Simulation summary

compound  symmetry  functional  shear modulus G [GPa]  Young's modulus E [GPa]  Poisson's ratio  ρ [g/cm^3]  bulk modulus [GPa]  universal anisotropy
CuZr2Se4 (copper zirconium selenide)  Fd-3m  r²SCAN  26.4  71.2  0.35  5.76  79.8  0.03
Rb2PdH4 (rubidium palladium hydride)  P42/mnm  r²SCAN  6.6  17.1  0.30  3.17  14.2  0.10
CeAuZn intermetallic  Pnma  r²SCAN  24.1  65.1  0.35  10.2  68.8  0.64
Be2SeS  I-42d  r²SCAN  63.2  153  0.21  3.40  88.1  0.36
YFe2SiC  Cmcm  r²SCAN  83.0  209  0.26  5.89  142  0.56
(NF4)(BF4)  Pbcm  r2SCAN+rVV10  9.0  23.5  0.30  2.53  18.5  2.3
C3H9Cl3MnN2O2  Pca21  r2SCAN+U+rVV10  7.5  20.0  0.33  1.86  19.7  0.69
MgRuZn  Imma  r²SCAN  58.8  153  0.30  6.73  128  0.33
LaCo2GeSi  I4mm  r²SCAN  70.5  173  0.23  7.08  106  0.57
Sc2NiPd intermetallic  P4/mmm  r²SCAN  44.2  118  0.33  6.30  119  0.03
La2SiO5  P21/c  r²SCAN  52.5  133  0.27  5.43  94.7  0.22
TiRh6Al intermetallic  P4/mmm  r²SCAN  115  300  0.30  10.4  247  1.1